Computed values

A 2D sheet of Mo2 S1 Te3 in Cm (2-layer-thick film) was studied in HSE06@PBE (remark: doubtful), where its E_vac − E_CBM equals 3.34 eV. Within PBE, C1 O1 S1 Si2 in Cc is found to have a formation energy from the elements of -0.80 eV per atom.